Simulation summary

Q: What does r2SCAN give for Ca3BAsO3 in P63/mmc?
A: The ε(0) is 12.9.

Q: What does PBEsol give for RbLiBr₂ in No. 71 (at 4.5 GPa)?
A: The ε(0) is 5.5.

Q: What does r2SCAN give for OSrTeZn in P6$_{3}$mc, No. 186 (+1.5% biaxial strain in the (10-10) plane)?
A: The ε(0) is 11.3.

Q: What does r2SCAN give for MgS$_{2}$Zn in Pna2$_{1}$, No. 33 (+0.5% biaxial strain in the (001) plane)?
A: The ε(0) is 7.4.